First-principles data

Compound & System & Theory & Remark & Arrhenius E$_{des}$ for intact molecular desorption at 250 °C [eV] & log10 of the molecular desorption rate constant in s⁻¹ at 150 °C & log10 of the molecular desorption rate constant in s⁻¹ at 250 °C & log10 of the molecular desorption rate constant in s⁻¹ at 350 °C & log10 of the molecular desorption rate constant in s⁻¹ at 450 °C \\
\hline
methylated amorphous SiO$_2$ with 2.8 Si-CH$_3$/nm² and 1.4 OH/nm² (model of SiOCH) & bis(ethylcyclopentadienyl)ruthenium adsorbed, slab cell with a surface area of 1.45 nm² & transition-state theory on ωB97M-V//r2SCAN+rVV10 & not checked against measurements; one patch of a glass that a learned potential made; the slab may have a lower form & 0.79 & 7.8 & 9.6 & 10.8 & 11.7 \\